According to r2SCAN meta-GGA, rhombohedral ordered Ga0.5Al0.5Sb in R3m has a calculated smallest direct gap of 0.669 eV.

At the rev-vdW-DF2 level, calcium oxide (CaO) ([111] axis strained uniaxially by -0.8%) shows an electron effective mass of 0.55 m_e. In experiments on unstrained CaO (phase not stated), the electron mass is 0.5 m_e (700 K, Hall mobility).

According to SevenNet-l3i5 (machine-learned potential), trigonal GaAuPdSn in P3m1 (remark: without LO-TO splitting) has a highest zone-center phonon of 164 cm-1.

At the WC level, luzonite-type In0.25Ga0.75P shows a hole mass (harmonic mean over directions) of 0.204 m_e.